First-principles data

formula; space group; system; functional; on-site IFC along the stiffest principal axis (rest of the lattice fixed) [eV/Å²]; middle eigenvalue of the on-site force-constant matrix with all other atoms held fixed [eV/Å²]; on-site IFC (softest axis, other atoms fixed) [eV/Å²]
BN; F-43m; C on B's site next to C on N's site, charge 0, C3v symmetry, atom: the other of the defect's two C, with 1 C and 3 N as neighbours; r2SCAN; 46.0; 35.6; 35.0